Compound, Symmetry, System, Functional, ⟨d_NN⟩ [angstrom], Average nearest-neighbor distance at the 6-coordinate Ti site [angstrom]
rhombohedral TiSn3S8, #166, on the lattice of ZrSn3S8, PBEsol, 2.511, 2.472